gas-phase reaction WHCl5 → WCl5 + H by a collision-limit estimate on PBE0-D3(BJ) (remark: not checked against measurements; spin-orbit coupling is treated only roughly) => upper bound on log10(k∞/s⁻¹) at 200 °C 1.1, upper bound on log10(k∞/s⁻¹) at 300 °C 3.7, upper bound on log10(k∞/s⁻¹) at 400 °C 5.5
gas-phase reaction AlCl2(OiPr) → AlCl2 + OiPr by a collision-limit estimate on CCSD(T)//PBE0-D3(BJ) (remark: not checked against measurements) => upper bound on log10(k∞/s⁻¹) at 200 °C -34.0, upper bound on log10(k∞/s⁻¹) at 300 °C -24.6, upper bound on log10(k∞/s⁻¹) at 400 °C -18.0
the gas-phase reaction TiCl3(OMe) → TiCl2(OMe) + Cl by a collision-limit estimate on CCSD(T)//PBE0-D3(BJ) (remark: not checked against measurements) => upper bound on log10(k∞/s⁻¹) at 200 °C -24.7, upper bound on log10(k∞/s⁻¹) at 300 °C -17.2, upper bound on log10(k∞/s⁻¹) at 400 °C -12.0
gas-phase reaction SiH2(NHtBu)2 → SiH2(NHtBu) + NHtBu by a collision-limit estimate on CCSD(T)//PBE0-D3(BJ) (remark: not checked against measurements) => upper bound on log10(k∞/s⁻¹) at 200 °C -25.4, upper bound on log10(k∞/s⁻¹) at 300 °C -17.3, upper bound on log10(k∞/s⁻¹) at 400 °C -11.6
gas-phase reaction Be(OMe)2 → Be(OMe) + OMe by a collision-limit estimate on ωB97M-V//PBE0-D3(BJ) (remark: not checked against measurements) => upper bound on log10(k∞/s⁻¹) at 200 °C -39.5, upper bound on log10(k∞/s⁻¹) at 300 °C -29.6, upper bound on log10(k∞/s⁻¹) at 400 °C -22.6
gas-phase reaction WF(OH)5 → W(OH)5 + F by a collision-limit estimate on r2SCAN-D4//PBE0-D3(BJ) (remark: not checked against measurements) => upper bound on log10(k∞/s⁻¹) at 200 °C -33.8, upper bound on log10(k∞/s⁻¹) at 300 °C -24.8, upper bound on log10(k∞/s⁻¹) at 400 °C -18.6
gas-phase reaction Co(CO)2(NO)(thf) → Co(CO)(NO)(thf) + CO, thf: tetrahydrofuran by a collision-limit estimate on ωB97M-V//PBE0-D3(BJ) (remark: not checked against measurements; the functionals disagree widely; spin-contaminated) => upper bound on log10(k∞/s⁻¹) at 200 °C 7.7, upper bound on log10(k∞/s⁻¹) at 300 °C 9.5, upper bound on log10(k∞/s⁻¹) at 400 °C 10.7
gas-phase reaction RhF → Rh + F by a collision-limit estimate on PBE0-D3(BJ) (remark: not checked against measurements; spin-orbit coupling is treated only roughly; a ground state's spin is unsure) => upper bound on log10(k∞/s⁻¹) at 200 °C -29.6, upper bound on log10(k∞/s⁻¹) at 300 °C -21.8, upper bound on log10(k∞/s⁻¹) at 400 °C -16.3
gas-phase reaction TeMe(OH) → TeMe + OH by a collision-limit estimate on CCSD(T)//PBE0-D3(BJ) (remark: not checked against measurements; spin-orbit coupling is treated only roughly) => upper bound on log10(k∞/s⁻¹) at 200 °C -11.6, upper bound on log10(k∞/s⁻¹) at 300 °C -6.6, upper bound on log10(k∞/s⁻¹) at 400 °C -3.2
the gas-phase reaction SnCl4(NH3) → SnCl4 + NH3 by a collision-limit estimate on r2SCAN-D4//PBE0-D3(BJ) (remark: not checked against measurements) => upper bound on log10(k∞/s⁻¹) at 200 °C 9.7, upper bound on log10(k∞/s⁻¹) at 300 °C 11.0, upper bound on log10(k∞/s⁻¹) at 400 °C 11.8
gas-phase reaction MnCp(CO)2(PH3) → MnCp(CO)(PH3) + CO by a collision-limit estimate on CCSD(T)//PBE0-D3(BJ) (remark: not checked against measurements) => upper bound on log10(k∞/s⁻¹) at 200 °C -4.7, upper bound on log10(k∞/s⁻¹) at 300 °C -0.6, upper bound on log10(k∞/s⁻¹) at 400 °C 2.3
gas-phase reaction Ru(EtCp)Et(CO)2 → RuEt(CO)2 + EtCp by a collision-limit estimate on ωB97M-V//PBE0-D3(BJ) (remark: not checked against measurements; unsure, as CCSD(T) disagrees) => upper bound on log10(k∞/s⁻¹) at 200 °C -19.1, upper bound on log10(k∞/s⁻¹) at 300 °C -12.1, upper bound on log10(k∞/s⁻¹) at 400 °C -7.1
gas-phase reaction ZrCl4(SMe2) → ZrCl4 + Me2S by a collision-limit estimate on PBE0-D3(BJ) (remark: not checked against measurements) => upper bound on log10(k∞/s⁻¹) at 200 °C 9.4, upper bound on log10(k∞/s⁻¹) at 300 °C 10.8, upper bound on log10(k∞/s⁻¹) at 400 °C 11.8
the gas-phase reaction Cu(nacnac)(CO) → Cu(nacnac) + CO, nacnac: N,N'-dimethyl-2,4-pentanediiminato by a collision-limit estimate on ωB97M-V//PBE0-D3(BJ) (remark: not checked against measurements) => upper bound on log10(k∞/s⁻¹) at 200 °C 4.9, upper bound on log10(k∞/s⁻¹) at 300 °C 7.2, upper bound on log10(k∞/s⁻¹) at 400 °C 8.7
the gas-phase reaction LaCp2(CF3) → LaCp2 + CF3 by a collision-limit estimate on CCSD(T)//PBE0-D3(BJ) (remark: not checked against measurements; a large T1 diagnostic) => upper bound on log10(k∞/s⁻¹) at 200 °C -20.4, upper bound on log10(k∞/s⁻¹) at 300 °C -13.7, upper bound on log10(k∞/s⁻¹) at 400 °C -9.0
gas-phase reaction ZnH(OMe) → ZnH + OMe by a collision-limit estimate on ωB97M(2)//PBE0-D3(BJ) (remark: not checked against measurements) => upper bound on log10(k∞/s⁻¹) at 200 °C -23.2, upper bound on log10(k∞/s⁻¹) at 300 °C -16.1, upper bound on log10(k∞/s⁻¹) at 400 °C -11.2
the gas-phase reaction BiH2(tBu) → BiH2 + tBu by a collision-limit estimate on r2SCAN-D4//PBE0-D3(BJ) (remark: not checked against measurements) => upper bound on log10(k∞/s⁻¹) at 200 °C 2.8, upper bound on log10(k∞/s⁻¹) at 300 °C 5.5, upper bound on log10(k∞/s⁻¹) at 400 °C 7.5
the gas-phase reaction Hf(MeCp)Me3 → Hf(MeCp)Me2 + Me by a collision-limit estimate on ωB97M(2)//PBE0-D3(BJ) (remark: not checked against measurements) => upper bound on log10(k∞/s⁻¹) at 200 °C -18.1, upper bound on log10(k∞/s⁻¹) at 300 °C -11.8, upper bound on log10(k∞/s⁻¹) at 400 °C -7.3
gas-phase reaction [Ti(NCO)4]2 → 2 Ti(NCO)4 by a collision-limit estimate on PBE0-D3(BJ) (remark: not checked against measurements; at the collision or kT/h limit) => upper bound on log10(k∞/s⁻¹) at 200 °C 13.0, upper bound on log10(k∞/s⁻¹) at 300 °C 13.1
gas-phase reaction WCl5(OH2) → WCl5 + H2O by a collision-limit estimate on ωB97M(2)//PBE0-D3(BJ) (remark: not checked against measurements; spin-orbit coupling is treated only roughly) => upper bound on log10(k∞/s⁻¹) at 200 °C 9.5, upper bound on log10(k∞/s⁻¹) at 300 °C 10.7, upper bound on log10(k∞/s⁻¹) at 400 °C 11.4
the gas-phase reaction IrCp(CO)(N2) → IrCp(N2) + CO by a collision-limit estimate on r2SCAN-D4//PBE0-D3(BJ) (remark: not checked against measurements) => upper bound on log10(k∞/s⁻¹) at 200 °C -13.0, upper bound on log10(k∞/s⁻¹) at 300 °C -7.5, upper bound on log10(k∞/s⁻¹) at 400 °C -3.7
gas-phase reaction MoCpEt(CO)3 → MoEt(CO)3 + Cp by a collision-limit estimate on r2SCAN-D4//PBE0-D3(BJ) (remark: not checked against measurements) => upper bound on log10(k∞/s⁻¹) at 200 °C -17.3, upper bound on log10(k∞/s⁻¹) at 300 °C -10.6, upper bound on log10(k∞/s⁻¹) at 400 °C -5.9
gas-phase reaction Si(allyl)Cl3 → SiCl3 + allyl by a collision-limit estimate on CCSD(T)//PBE0-D3(BJ) (remark: not checked against measurements; the program warned about an electronic state) => upper bound on log10(k∞/s⁻¹) at 200 °C -17.2, upper bound on log10(k∞/s⁻¹) at 300 °C -10.9, upper bound on log10(k∞/s⁻¹) at 400 °C -6.5
gas-phase reaction MoCl(NH2)4 → MoCl(NH2)3 + NH2 by a collision-limit estimate on ωB97M(2)//PBE0-D3(BJ) (remark: not checked against measurements; a ground state's spin is unsure) => upper bound on log10(k∞/s⁻¹) at 200 °C -11.0, upper bound on log10(k∞/s⁻¹) at 300 °C -5.8, upper bound on log10(k∞/s⁻¹) at 400 °C -2.2
gas-phase reaction SiF3(SH) → SiF3 + SH by a collision-limit estimate on r2SCAN-D4//PBE0-D3(BJ) (remark: not checked against measurements) => upper bound on log10(k∞/s⁻¹) at 200 °C -25.4, upper bound on log10(k∞/s⁻¹) at 300 °C -17.9, upper bound on log10(k∞/s⁻¹) at 400 °C -12.7
gas-phase reaction Hf(OMe)3(SMe) → Hf(OMe)3 + SMe by a collision-limit estimate on CCSD(T)//PBE0-D3(BJ) (remark: not checked against measurements) => upper bound on log10(k∞/s⁻¹) at 200 °C -20.8, upper bound on log10(k∞/s⁻¹) at 300 °C -13.6, upper bound on log10(k∞/s⁻¹) at 400 °C -8.5
gas-phase reaction Cr(CO)5(CNMe) → Cr(CO)5 + CNMe, CNMe: methyl isocyanide by a collision-limit estimate on ωB97M-V//PBE0-D3(BJ) (remark: not checked against measurements) => upper bound on log10(k∞/s⁻¹) at 200 °C -0.9, upper bound on log10(k∞/s⁻¹) at 300 °C 2.5, upper bound on log10(k∞/s⁻¹) at 400 °C 4.9
the gas-phase reaction InBr3(AsH3) → InBr3 + AsH3 by a collision-limit estimate on ωB97M-V//PBE0-D3(BJ) (remark: not checked against measurements) => upper bound on log10(k∞/s⁻¹) at 200 °C 11.6, upper bound on log10(k∞/s⁻¹) at 300 °C 12.5
gas-phase reaction HfMe(OMe)3 → Hf(OMe)3 + Me by a collision-limit estimate on PBE0-D3(BJ) (remark: not checked against measurements) => upper bound on log10(k∞/s⁻¹) at 200 °C -14.6, upper bound on log10(k∞/s⁻¹) at 300 °C -8.6, upper bound on log10(k∞/s⁻¹) at 400 °C -4.4
gas-phase reaction [InH2Et]2 → 2 InH2Et by a collision-limit estimate on ωB97M(2)//PBE0-D3(BJ) (remark: not checked against measurements) => upper bound on log10(k∞/s⁻¹) at 200 °C 8.1, upper bound on log10(k∞/s⁻¹) at 300 °C 10.1, upper bound on log10(k∞/s⁻¹) at 400 °C 11.6
gas-phase reaction [SrMe2]2 → 2 SrMe2 by a collision-limit estimate on CCSD(T)//PBE0-D3(BJ) (remark: not checked against measurements) => upper bound on log10(k∞/s⁻¹) at 200 °C -7.9, upper bound on log10(k∞/s⁻¹) at 300 °C -3.3, upper bound on log10(k∞/s⁻¹) at 400 °C -0.1
the gas-phase reaction CoH(CO)4 → CoH(CO)3 + CO by a collision-limit estimate on CCSD(T)//PBE0-D3(BJ) (remark: not checked against measurements; a large T1 diagnostic) => upper bound on log10(k∞/s⁻¹) at 200 °C 0.9, upper bound on log10(k∞/s⁻¹) at 300 °C 4.0, upper bound on log10(k∞/s⁻¹) at 400 °C 6.1